Calculated properties

HSE06 gives the Ti4WGe3 (1 0 1) surface in I4/mcm (9.0 Å slab) an electron work function of 3.95 eV.
PBEsol predicts that a selenium-for-sulfur substitution in Sc4S in R-3m (1/7 substitution) has an electronic density of states near the Fermi level (within about 0.4 eV) of 1.345 states/eV per atom.
MS-PBEl predicts that Ba4Cu3 in C2/m (remark: doubtful: it includes the strain energy of another functional's geometry) has a heat of formation of 0.07 eV atom⁻¹.
r2SCAN gives the Nb5Fe (1 0 0) surface in Cmmm (9.1 Å slab) (remark: doubtful) an electron work function of 4.47 eV.
r2SCAN gives Ti3C2N in Immm a volume of 9.9 Å3/atom.
r2SCAN gives La2AgSi3 in P-6m2 a cell length a of 4.258 Å and a lattice parameter c of 8.710 Å.
r2SCAN+rVV10+SOC gives SrLaIr2Ga2 in P-3m1 a calculated band gap E_g of 0.00 eV.
LDA gives the YGaGe (11-20) surface in P3m1 (4.1 Å slab) a calculated band gap E_g of 0.00 eV.
r2SCAN+D3(BJ) predicts that a neutral oxygen interstitial in Y3Zn4Ga4 in C2/m (33-atom simulation cell, with respect to the elemental phases) (remark: doubtful: it includes the strain energy of another functional's geometry) has a defect formation energy of -3.64 eV.
GAM predicts that the Ca2Ni2Ga3 (0 0 1) surface in C2/m (12.3 Å slab) has a surface formation energy of 1.06 J/m².
rVV10 predicts that Ta2NbMo2S10 in Cm has a heat of formation of -1.08 eV atom⁻¹.
PBEsol+DMFT gives the CoGaGe (1 0 0) surface in P4/nmm (11.8 Å slab) a largest local d moment surviving at long times in the paramagnet of 0.253 μ_B, a highest instantaneous on-site magnetic moment of the d electrons of 1.395 μ_B and a m*/m_band of 1.358.